Computed values

Crystal	Space group	System	Method	Result
orthorhombic CaMg5Ta2O2N6	Imm2	-	r2SCAN, of the electrons alone, at long wavelengths	Δn 0.239; refractive index n 2.593
tetragonal BaSr2GaO4F	I4/mcm	-	HSE	a-axis lattice thermal conductivity at room temperature (BTE, HSE06) 2.26 W/m·K; lattice thermal conductivity along the b axis at room temperature from the Boltzmann transport equation with HSE06 2.26 W/m·K; c-axis κ_l at room temperature obtained by solving the BTE at the HSE06 level 2.49 W/m·K; κ-weighted median phonon MFP (HSE06, BTE, 300 K) 11.8 nm; κ_L,avg (300 K, isotopically pure, BTE, HSE06) 2.34 W/m·K; 4ph share of the total scattering rate of heat-carrying phonons at room temperature (HSE06 phonon BTE) 11.0 %
orthorhombic Co2GaAs	Pmm2	compare: mixture	LDA against the same mixture relaxed again	formation energy with respect to competing phases (LDA) -172 meV per atom
tetragonal La3RuN4F	I4/mcm	(2 1 3) facet	r2SCAN+rVV10	γ_surf 1.17 J/m²